At the PBE level, Fe3ZnSi6 (R-3m) shows an a of 3.753 angstrom and a unit cell dimension c of 34.31 angstrom.
According to PBE, PtCoOSe (R3m) (+1.5% uniaxial strain along [1-100]) has an a of 3.173 angstrom, a unit cell dimension c of 19.96 angstrom, a crystallographic density Dx of 10.10 g/cm^3, a mean distance to the closest neighbouring atom of 2.075 angstrom, a d_min(Pt–first shell) of 1.994 angstrom and a first-shell Pt bond distance (max.) of 1.994 angstrom.